compound & space group & theory & result \\
\hline
Sr$_8$In$_2$Sn intermetallic & Immm, orthorhombic & DFT-r2SCAN & site moments (In) -0.04 μB \\
ZrVPd6 & P4/mmm & DFT-r2SCAN & site moments (Zr) -0.03 μB; site moments (V) 1.81 μB \\
MnAl$_2$Sb$_2$(PO$_4$)$_6$ & P2$_1$/c, monoclinic & r2SCAN+U & site moments (Mn) 4.34 μB \\
potassium cerium yttrium sulfide (K$_3$Ce$_2$YS$_6$) & C2/m, monoclinic & r2SCAN+rVV10 & site moments (Ce) 0.99 μB \\